compound & case & functional & remark & Ru 3d ΔBE due to the defect (initial state, single atom, r = 3.2 Å from the defect centre) [eV] & Ru 3d ΔBE due to the defect (initial state, single atom, r = 3.3 Å from the defect centre) [eV] & Ru 3d ΔBE due to the defect (initial state, single atom, r = 3.6 Å from the defect centre) [eV] & Si 2p ΔBE due to the defect (initial state, single atom, r = 3.6 Å from the defect centre) [eV] & Ru 3d ΔBE due to the defect (initial state, single atom, r = 3.8 Å from the defect centre) [eV] & O 1s ΔBE due to the defect (initial state, single atom, r = 3.9 Å from the defect centre) [eV] \\
\hline
amorphous SiO2 between Ru(0001) electrodes with 1.1 more O per nm² & La on Si's site (2.8 Å into the amorphous SiO2 from the electrode's outer plane; nearest its centre are La at 0.0 Å, O at 2.2 Å and O at 2.3 Å) in a stack & PBEsol on r²SCAN geometries & atoms' shifts narrowly missed their lab check; one small model of the interface & -0.23 & -0.04 & 0.07 & -0.89 & 0.22 & -0.38 \\